First-principles data

We ran rVV10 on a nanosheet of GeTiTe3 (R-3, no. 148) (1-layer-thick film) and found that its work function φ is 4.65 eV.